Compound & Space group & Theory & ε$_2$^inter(3 eV) & ε$_2$^inter(5 eV) \\
\hline
La$_3$ZnIn$_2$ & P$\bar{3}$m1 & r2SCAN & 9.4 & 5.7 \\